Calculations on cubic Cu6LuN8 (No. 225) with SevenNet-l3i5 (machine-learned potential) (remark: without LO-TO splitting) yield a highest optical phonon frequency at Γ of 582 cm⁻¹.
Calculations on tetragonal AlInS4Sr (No. 125) with r2SCAN+D3(BJ)-ATM yield a volume per atom of 25.1 Å^3/atom.
Calculations on Zr2WGe2 (P4/mbm) with PET-MAD-S 1.6 (machine-learned potential) yield a lowest zone-centre optic mode frequency (negative when imaginary) of 87.15 cm⁻¹.
With rVV10, we obtain for triclinic C18H15IF3NO (No. 1) (remark: doubtful: the cell isn't fully relaxed) a conduction-band effective mass of 2.55 m₀.
With LAK, we obtain for h-O3W (No. 191) (-1% (11-20) biaxial strain) (remark: doubtful) a directionally averaged hole effective mass (harmonic mean) of 1.799 m₀.
Calculations on tetragonal DyOSn (No. 129) with PBEsol+U (remark: not the ground state) yield a volume per atom of 19.8 Å^3/atom.
Calculations on monoclinic C6H10Se6 (No. 5) (6 GPa) with rVV10 yield a calculated direct gap Eg,dir of 0.916 eV.
Calculations on monoclinic Co3Fe2Pt4 (No. 12) with SevenNet-0 (machine-learned potential) yield a formation energy of -0.14 eV per atom.
With DFT-PBEsol, we obtain for tetragonal GeTaTi (No. 129) (same cell size and shape as HfTaGe) an optical reflectance for 589 nm light of 53.83 %, an optical constant n at 589 nm of 3.655, a 589 nm extinction coefficient of 3.162, an optical constant n at 193 nm of 1.752 and a 193 nm extinction coefficient of 2.525.
Calculations on orthorhombic SSeV3 (No. 63) with r2SCAN+D3(BJ) yield a volume per atom of 15.4 Å^3/atom.
Calculations on hexagonal Ta3Te8W (No. 187) with DFT (LDA) yield a density of electronic states g(E) within roughly 0.4 eV on either side of the Fermi level of 0.598 states/eV per atom.
Calculations on monoclinic C26H12Br4FeO2S12 (No. 15) (-2% (001) biaxial strain) with r2SCAN+D3(BJ) yield a maximum distance from H to its first-shell neighbors of 1.083 angstrom.
With DFT-r2SCAN, we obtain for monoclinic Mo8NbW2 (No. 12) (+1.2% (001) biaxial strain) a maximum distance from Nb to its first-shell neighbors of 2.794 angstrom and a strain perpendicular to the (001) plane of -1.075 %.
With DFT-r2SCAN, we obtain for monoclinic BrCsO3U (No. 11) (+2% uniaxial deformation along [010]) a lowest zone-centre optic mode frequency (negative when imaginary) of 26.23 cm⁻¹, an ε∞ (isotropic average) of 3.420 and a direction-averaged n(0) of 1.849.
Calculations on tetragonal Ag2MgSe4Zr (No. 82) (+1.2% (001) biaxial strain) with DFT (LDA) (remark: doubtful) yield a conduction-band effective mass of 1.27 m₀.
With DFT (LDA), we obtain for C6H22Br4N2Sn (P-1) a directionally averaged hole effective mass (harmonic mean) of 2.670 m₀.
With DFT-HSE06, we obtain for trigonal CGe3Sn4 (No. 156) (sheared by +3.6% between the [0001] and [1-100] axes) a calculated band gap Eg of 0.00 eV.
Calculations on monoclinic Co4FePd4 (No. 12) with DFT-HSE06 (remark: doubtful: it includes the strain energy of another functional's geometry) yield a formation energy of -0.27 eV per atom.
Calculations on lithium niobate-type MgO3Ti (+2% (0001) biaxial strain) with DFT-PBEsol yield a directionally averaged hole effective mass (harmonic mean) of 2.152 m₀, an energy relative to the unstrained structure of 9.197 meV per atom and an average of the two in-plane principal stresses (tension taken as positive) of 7.092 GPa.
With BLYP, we obtain for cotunnite-type CdF2 (+3% (010) biaxial strain) a conduction-band effective mass of 0.35 m₀. Experimentally, unstrained CdF2 (Fm-3m) has an electron mass of 0.4 m_e.
Calculations on 15R-SZn (No. 160) (sheared by +0.75% between the [1-100] and [11-20] axes) with DFT-PBEsol yield a conduction-band effective mass of 0.17 m₀. As measured, unstrained SZn (hexagonal (C6v)) has an electron mass of 0.28 m_e (single crystal).
Calculations on rhombohedral GeHfMg2O6 (No. 146) with DFT-PBEsol yield a conduction-band effective mass of 0.45 m₀.
Calculations on Ta3Nb2CrC6 (P3m1) (-3% uniaxial strain along [1-100]) with optB86b-vdW yield a magnetization M of 0.13 μB/atom.
Calculations on orthorhombic Ge4Hf2NbNi4 (No. 71) with HISS yield a density of electronic states g(E) within roughly 0.4 eV on either side of the Fermi level of 0.304 states/eV per atom.
Calculations on tetragonal FeGe2MnY (No. 119) (+1.5% (001) biaxial strain, out-of-plane dimension fixed) with SevenNet-l3i5 (machine-learned potential) yield an energy relative to the unstrained structure of 5.299 meV per atom and an average of the two in-plane principal stresses (tension taken as positive) of 3.274 GPa.
With HSEsol, we obtain for InB3N2Sb2 (Pmm2) (on the lattice of InB3N2As2) a calculated direct gap Eg,dir of 0.350 eV.
With PET-OMat-S (machine-learned potential), we obtain for orthorhombic Ag3Cu4Pt (No. 25) an incompressibility of 127 GPa.
With DFT-HSE06, we obtain for monoclinic HfO4V (No. 12) (+2.4% (001) biaxial strain) a calculated band gap Eg of 3.17 eV.
Calculations on hexagonal ClCsF2 (No. 194) with BLYP yield a formation energy of -1.93 eV per atom.
With BLYP, we obtain for MnAl (P4/mmm) (+1.5% uniaxial strain along [110]) a magnetization M of 1.12 μB/atom.
Calculations on orthorhombic HfO5Y2 (No. 63) (-1.2% (001) biaxial strain) with DFT-PBEsol yield a calculated band gap Eg of 4.29 eV.
With DFT-r2SCAN, we obtain for triclinic Al2Cu2SSe2Te (No. 1) a calculated direct gap Eg,dir of 1.454 eV.